Simulation summary

BaPtAl2 (R3m), (11-20) surface, 10.9 Å film; DFT (r2SCAN); average nearest-neighbor distance: 2.697 Å; height difference between the highest and lowest nuclei in the film: 10.04 Å; shortest interatomic contact: 2.452 Å
WLa2O6 (#14), neutral lanthanum vacancy, calculated in a cell of 36 atoms; hybrid DFT (HSE06) (remark: doubtful: two programs disagree under PBEsol); total spin magnetic moment of the cell: 1 μ_B
Sn2AuPd3Sb6 (#148), substitutional silver impurity at the palladium site, 1 in every 6 substituted; SevenNet-l3i5 (machine-learned potential); ΔE_sub: 1.3 eV
In2TeSe (Cm), sheet, 4 layers; DFT (LDA) (remark: doubtful); ionisation energy: 5.1 eV
Fe4CoNiSn6 (Immm); DFT-PBEsol; bulk modulus: 134 GPa
PtHfTe4 (#164), neutral tellurium vacancy (next to 3 Hf), vs. pure elements, 24 atoms/cell; rVV10; E_form: 3.1 eV
GaAl5Pt8Ca4Si2 (#35), distant pair; HSEsol; mean density of states in a window of roughly ±0.4 eV centred on EF: 0.375 states/eV per atom
La2AuZnSi2 (P-6m2); hybrid DFT (HSE06); calculated band gap: 0.0 eV
La2Sb (#129); HSE03; mean density of states in a window of roughly ±0.2 eV centred on EF: 0.913 states/eV per atom
LiAg2PSe4 (I-42m); r2SCAN+D4; formation energy: -0.4 eV per atom
Pd5MnMg4 (#123); DFT-PBEsol (remark: not the ground state); bulk modulus: 113 GPa
Ta4MoSSe9 (Cm), Bi substituting for Se (site 9 of 9), 1 in 27; r2SCAN+D3(BJ); length of lattice vector a: 5.915 Å; b-axis length: 3.415 Å; lattice constant c: 32.13 Å; mean dopant-site bond length (CN = 3): 2.870 Å; volume change per atom: 0.813 %
Hf2CoSn (P21/m), (100) surface, 16.3 Å film; hybrid DFT (HSE06); electron work function: 4.3 eV
Zn2Ge2SbP3 (#5); DFT-PBEsol (remark: doubtful); conduction-band effective mass: 0.09 m_0
Pd5PtGeSi2 (#38); SevenNet-l3i5 (machine-learned potential); formation energy: -0.6 eV per atom
Co6TaGe6 (#191); PET-OMat-S (machine-learned potential) (remark: without LO-TO splitting); highest Γ-point phonon frequency: 367 cm-1